DFT results

Crystal, Space group, System, Theory, Result
SrIrAl4Si2, P4/mmm, -, r2SCAN meta-GGA, resistivity times mean free path along worst axis 39.2 ×10⁻¹⁶ Ω m²
Sc₂SnY, Cmcm, -, r2SCAN meta-GGA, net magnetic moment 0.0 μB per atom
CGaTi₃, Cmcm, -, r2SCAN meta-GGA, volume 14 Å³ per atom
H₂O₆P₂Pa, P-3m1, -, r2SCAN+rVV10 shifted to the HSE06 gap, onset of direct absorption at 1 per μm 5.16 eV; theoretical onset above band gap 1.62 eV; onset of direct absorption at 10 per μm 7.78 eV; direct absorption at 589 nm 0.00 per μm; efficiency of an ideal solar cell 0.5 μm thick by direct absorption 0.3 %
AgCl₅KZn, C2/c, -, r2SCAN+rVV10, formation energy -1.3 eV per atom
KSrNpCl6, P-31c, 237Np Mössbauer spectrum, r2SCAN meta-GGA, isomer shift against NpAl2 (Np) 30 mm/s
ordered Ta₂Sn₀.₅Ge₀.₅C, P-6m2, -, r2SCAN meta-GGA, plasma frequency 4.77 eV; rms Fermi velocity 6.33 ×10⁵ m/s; resistivity times mean free path 15.7 ×10⁻¹⁶ Ω m²; lowest plasma frequency 3.81 eV; highest plasma frequency 5.19 eV; resistivity times mean free path along best axis 13.3 ×10⁻¹⁶ Ω m²
AlBa₄Mg₃, P4/mmm, -, r2SCAN meta-GGA, wavelength (dip in reflectance) 690 nm; reflectance (dip in reflectance) 48 %
Ni3Rh8, C2/m, -, r2SCAN meta-GGA, volume 13 Å³ per atom
AlAu₃Ba₄, Pmm2, -, r2SCAN meta-GGA, field gradient Vzz (Al) 2.11 ×10²¹ V/m²; field gradient's asymmetry (Al) 0.83; quadrupole coupling size (Al) 7.49 MHz; highest NQR line (Al) 2.04 MHz
Fr₃SeTe, P-6, -, r2SCAN+rVV10, energy above hull 0.0 meV/atom; density 5.91 g/cm³; formation energy with spin-orbit coupling -1.164 eV/atom
Sr2TaN3, Cmcm, -, r2SCAN meta-GGA, mean Bader basin volume (Sr) 17.6 Å³; mean Bader basin volume (Ta) 11.1 Å³; mean Bader basin volume (N) 16.9 Å³
Fe₂O₉Sr₃Ti, P4/mmm, -, HSE06 hybrid DFT, theoretical band gap 0.0 eV
BaPdZnSn2, I-4m2, -, r2SCAN meta-GGA, reflectance (450 nm) 53 %; reflectance (550 nm) 56 %; reflectance (633 nm) 48 %; reflectance (650 nm) 47 %
Au₅LaZn, I-4m2, -, r2SCAN meta-GGA, interband ε2 (0.5 eV) 98; interband ε2 (0.75 eV) 50; interband ε2 (1 eV) 38; interband ε2 (1.25 eV) 25; interband ε2 (1.5 eV) 22; interband ε2 (2 eV) 18
Al₂Pd₃Sr, P6/mmm, -, r2SCAN meta-GGA, "electrons per atom (filled shells, Pd 4d) 9.4; band centre from the Fermi level (filled shells, Pd 4d) -3.60 eV; electrons per atom (filled shells, Al 3p) 2.2; band centre from the Fermi level (filled shells, Al 3p) -3.20 eV"
BaIn₂LaMg₂, P-3m1, -, r2SCAN meta-GGA, mean interband ε2 from 800 to 2500 nm 22
Ti3TlN, Pm-3m, -, r2SCAN meta-GGA, reflectance (450 nm) 54 %; reflectance (550 nm) 54 %; reflectance (633 nm) 45 %; reflectance (650 nm) 44 %
AuBi₂Rh₂, P4/mbm, -, r2SCAN meta-GGA, nearest neighbours (Rh–Bi) 2.77 Å; nearest neighbours (Rh–Au) 2.85 Å
AgRhS2, R-3m, -, r2SCAN meta-GGA, shear modulus 25.3 GPa; Young's modulus 69.9 GPa; Poisson ratio 0.38; density 5.90 g/cm³; hydrostatic bulk modulus 94.0 GPa; universal anisotropy index 5.2
Ca₂Mn₃O₁₂Sr₂Ti, Pm, -, r2SCAN+U, bulk over shear modulus 1.73; longitudinal sound speed 8.13 km/s; transverse sound speed 4.64 km/s; mean sound speed 5.16 km/s; Debye temperature 693 K; minimum lattice thermal conductivity 2.0 W/(m K)
TeY, P6₃/mmc, -, r2SCAN+rVV10, states at Fermi level with spin-orbit coupling 0.25 per eV per atom
Ru₅Sc₄Sn, P4/mmm, -, r2SCAN meta-GGA, states at Fermi level with spin-orbit coupling 0.55 per eV per atom
Mg₃NbPd₁₂, P4/mmm, -, r2SCAN meta-GGA, states at the Fermi level per eV per atom of its element (Nb 4d) 0.97; states at the Fermi level per eV per atom of its element (Pd 4d) 0.79